First-principles data

Compound, Case, Functional, Remark, Result
interstitial H near the SiO2/GaN interfaces on both polar faces, "5.0 Å inside GaN from interface 1, where its (0001) Ga face meets SiO2, bonds to 1 N in charge state +1 and to 3 Ga in charge state -1", HISS, one site in one model; the same calculation in HSE06 missed its lab check, transition level above valence band of GaN (+1/-1) 3.32 eV
interstitial H in the near-interface region of the Al2O3/GaN(0001) system, "3.5 Å from interface 2 toward the GaN bulk, N-polar GaN(000-1) in contact with Al2O3, +1 charge state bonded to 1 N, -1 charge state bonded to 3 Ga", HISS, one site in one model; its depth differs with its charge; the same calculation in HSE06 missed its lab check, transition level above valence band of GaN (+1/-1) 3.50 eV
N3≡Ga• dangling bond near the Si3N4/GaN polar-face interfaces, "Ga-face GaN(0001)/Si3N4, interface no. 1, 0.6 Å on the GaN side", HISS, one site in one model; the same calculation in HSE06 failed its lab check on Si and SiC, transition level above valence band of GaN (+1/0) 3.01 eV; transition level above valence band of GaN (0/-1) 3.66 eV
N dangling bond (backed by three Ga) with added H near the interface of Al2SiO5 on GaN(0001), "N-face GaN(000-1)/Al2SiO5, interface no. 2, 1.2 Å on the GaN side", TASK, one site in one model; one charge is only metastable; a lower structure may be missing; the same calculation in HSE06 missed its lab check, transition level above valence band of GaN (+2/+1) -0.69 eV
near-interface H interstitial at coherently strained Al0.25Ga0.75N on GaN(0001), "5.0 Å into the Al0.25Ga0.75N from interface 1, the Ga face, (0001), of GaN against Al0.25Ga0.75N, bonded to 1 N at charge +1, bonded to 1 Al + 2 Ga at charge -1", r²SCAN, one site in one model; a metastable level in HSE06; the same calculation in HSE06 missed its lab check, transition level above valence band of GaN (0/-1) 1.45 eV